{"formula": "beta-Si3N4 (0001) with 6.0 OH and 6.0 NH groups per nm²", "case": "reaction N-H* + hexyne → N-(hexyne·H)* (hexyne = 3-hexyne), surface cell area 1.50 nm²", "xc": "r2SCAN+rVV10", "remark": "an unconfirmed saddle; the slab has a lower form", "Bader partial charge on the reacting N atom in the transition-state structure [e]": -1.79, "Bader partial charge on the reacting H atom in the transition-state structure [e]": 0.40}
{"formula": "monolayer MoS2, with one top S in 16 missing", "case": "etch step F2(g) → F (on 1 S) + F (on 3 Mo) (F2 breaking its F-F bond), cell area 1.40 nm²", "xc": "rev-vdW-DF2//r2SCAN+rVV10", "remark": "not checked against measurements", "reaction energy from separated reactants to product [eV]": -4.62}
{"formula": "amorphous HfO2 on an amorphous SiO2 substrate (structural model 2)", "case": "mean line of the regular O atoms inside the amorphous HfO2 in a stack", "xc": "HSE06 ΔSCF", "remark": "one small model of the interface", "binding energy (BE) of oxygen 1s electrons referred to the top of the valence band of amorphous HfO2, calibrated using one measured line [eV]": 527.53}
{"formula": "LaNi2Si", "sg": "R-3m", "xc": "r2SCAN with spin–orbit coupling + Boltzmann transport", "remark": "the same calculation in r2SCAN missed its lab check", "a-axis phonon-limited resistivity at 673 K [μΩ·cm]": 30.6, "ρph along the c axis at 673 K [μΩ·cm]": 115, "phonon-limited electrical resistivity at 673 K, averaged over directions [μΩ·cm]": 40.5}